Simulation summary

* tetragonal intermetallic V2Co2Ir [P4/mbm]: r²SCAN net magnetic moment μ 0.00 μB/atom
* tetragonal intermetallic ZrPt2Cu [P4/mmm]: r²SCAN real part of the dielectric constant at a wavelength of 633 nm 17, imaginary part of the dielectric function at 633 nm 23
* gaudefroyite (Ca4Mn3O15B3C): r2SCAN+U average Bader charge of Ca 1.64 e, average Bader charge of Mn 1.84 e, average Bader charge of B 2.41 e, average Bader charge of C 2.33 e, average Bader charge of O -1.44 e
* orthorhombic intermetallic Ti5NbIn6 [Immm]: r²SCAN computed Eg 0.00 eV
* trigonal rubidium calcium yttrium bromide RbCaYBr6 [P-31c]: r2SCAN+rVV10 me* 8.10 mₑ
* triclinic Ag10Ge4O13 [P-1]: r²SCAN me* 0.42 mₑ
* RbGaZrBr6 [P-31c]: HSE computed Eg 2.92 eV
* cubic yttrium tin nitride Y3SnN [Pm-3m]: r²SCAN real part of the dielectric constant at a wavelength of 633 nm -0.95, imaginary part of the dielectric function at 633 nm 8.3